We ran r2SCAN+rVV10 on a neutral Pd-on-Zr antisite defect in cubic MgZrPtPd in F$\bar{4}$3m, #216 (32-site supercell, all Δμ = 0 relative to the elemental phases) and found that its ΔE$_f$ is 1.4 eV.

We ran PBEsol on the neutral Sr vacancy in orthorhombic Sr$_2$CuF$_6$ in Cmce, #64 (36-site supercell, all Δμ = 0 relative to the elemental phases) and found that its ΔE$_f$ is 10.7 eV.

We ran LDA on the neutral F vacancy (next to 1 Na and 1 Nb) in tetragonal Cs$_2$NaNbOF$_5$ in I4mm, #107 (30-site supercell, all Δμ = 0 relative to the elemental phases) (remark: doubtful: it includes the strain energy of another functional's geometry) and found that its ΔE$_f$ is 7.0 eV.

We ran HSE06 on a neutral Ba vacancy in BaZnGa2Al in I-4m2 (25-atom cell, from the pure elements) (remark: doubtful: it includes the strain energy of another functional's geometry) and found that its ΔE$_f$ is 3.4 eV.

When the neutral Al vacancy (site 1 of 2) in hexagonal YNi$_2$Al$_3$ in P6/mmm, #191 (36-site supercell, all Δμ = 0 relative to the elemental phases) is calculated with optB88-vdW (remark: doubtful: it includes the strain energy of another functional's geometry), the ΔE$_f$ is 2.6 eV.

We ran PBEsol on the neutral vanadium vacancy in monoclinic SrAgVTe$_3$ in P2$_1$/m, #11 (24-site supercell, all Δμ = 0 relative to the elemental phases) and found that its ΔE$_f$ is 1.3 eV.

We ran LDA on the neutral P vacancy (site 1 of 3) in triclinic ordered InP$_{0.75}$Sb$_{0.25}$ in P1, #1 (32-site supercell, all Δμ = 0 relative to the elemental phases) (remark: doubtful: it includes the strain energy of another functional's geometry) and found that its ΔE$_f$ is 2.6 eV.

When a neutral W-on-Mo antisite defect (site 2 of 2) in orthorhombic ordered W$_{0.25}$Mo$_{0.75}$Se$_2$ in Imm2, #44 (24-site supercell, all Δμ = 0 relative to the elemental phases) is calculated with r2SCAN (remark: doubtful: it includes the strain energy of another functional's geometry), the ΔE$_f$ is 0.4 eV.

When the neutral Pb vacancy (site 1 of 2) in monoclinic Pb$_6$Se$_5$Te in C2/m, #12 (36-site supercell, all Δμ = 0 relative to the elemental phases) is calculated with r2SCAN (remark: doubtful), the ΔE$_f$ is 2.2 eV.

We ran PBEsol+D3(BJ) on a neutral In-on-Te antisite defect in tetragonal AgIn$_3$Sb$_2$Te$_2$ in P$\bar{4}$m2, #115 (32-site supercell, all Δμ = 0 relative to the elemental phases) (remark: doubtful: it includes the strain energy of another functional's geometry) and found that its ΔE$_f$ is 1.8 eV.

We ran PET-MAD-S 1.6 (machine-learned potential) on a neutral Y-on-Ba antisite defect (site 1 of 2) in monoclinic Ba$_2$LaYSe$_4$ in P2/m, #10 (32-site supercell, all Δμ = 0 relative to the elemental phases) and found that its ΔE$_f$ is 1.6 eV.

When the neutral Ti vacancy in cubic TiFe$_4$In in F$\bar{4}$3m, #216 (24-site supercell, all Δμ = 0 relative to the elemental phases) is calculated with PET-OMat-S (machine-learned potential), the ΔE$_f$ is 3.4 eV.

We ran HSE06 on a neutral W-on-Co antisite defect in orthorhombic WCoPt in Imm2, #44 (27-site supercell, all Δμ = 0 relative to the elemental phases) (remark: doubtful: it includes the strain energy of another functional's geometry) and found that its ΔE$_f$ is 0.6 eV.

We ran rev-vdW-DF2 on the neutral Ga vacancy (9-fold site) in hexagonal SrPt$_6$Ga$_4$ in P$\bar{6}$m2, #187 (33-site supercell, all Δμ = 0 relative to the elemental phases) (remark: doubtful: it includes the strain energy of another functional's geometry) and found that its ΔE$_f$ is 1.5 eV.

When a neutral N vacancy (next to 3 Nb and 3 Ta) in ZrTa2NbN4 in P-6m2 (32-atom cell, from the pure elements) is calculated with HSE06 (remark: doubtful: it includes the strain energy of another functional's geometry), the ΔE$_f$ is 3.3 eV.

We ran LDA on a neutral Ca vacancy in Ca3TlN in Pm-3m (40-atom cell, from the pure elements) and found that its ΔE$_f$ is 3.0 eV.

We ran PET-OMAD-S (machine-learned potential) on a neutral S vacancy (site 4 of 4) in MgCd2S2Se in Cm (36-atom cell, from the pure elements) and found that its ΔE$_f$ is 3.1 eV.

When the neutral Sc vacancy (14-fold site) in tetragonal Sc$_3$RuAg$_2$ in P4/mmm, #123 (24-site supercell, all Δμ = 0 relative to the elemental phases) is calculated with r2SCAN, the ΔE$_f$ is 1.9 eV.

We ran MACE-MPA-0 (machine-learned potential) on the neutral Ga vacancy (site 2 of 3) in monoclinic In$_2$Ga$_3$AlSb$_6$ in Pm, #6 (24-site supercell, all Δμ = 0 relative to the elemental phases) and found that its ΔE$_f$ is 1.4 eV.

When a neutral Se-on-S antisite (site 3 of 3) in Zn6S5Se in C2 (36-atom cell, from the pure elements) is calculated with HSE06, the ΔE$_f$ is 0.2 eV.

When a neutral Cd vacancy (next to 3 S and 1 Te) in Pb2Cd2S3Te in Pm (32-atom cell, from the pure elements) is calculated with vdW-DF2 (remark: doubtful: it includes the strain energy of another functional's geometry), the ΔE$_f$ is 1.9 eV.

We ran PBEsol on a neutral interstitial H atom in monoclinic cuprous chromite (CuCrO$_2$) in C2/m, #12 (32-site supercell, all Δμ = 0 relative to the elemental phases) and found that its ΔE$_f$ is 0.7 eV.

When the neutral Cd vacancy (site 4 of 4) in monoclinic ordered Cd$_{0.5}$Hg$_{0.125}$Zn$_{0.375}$Se in Cm, #8 (32-site supercell, all Δμ = 0 relative to the elemental phases) is calculated with r2SCAN, the ΔE$_f$ is 3.4 eV.

When a neutral Sn interstitial in Ag6InSn in P-6m2 (24-atom cell, from the pure elements) is calculated with HSE06 (remark: doubtful: it includes the strain energy of another functional's geometry), the ΔE$_f$ is 3.2 eV.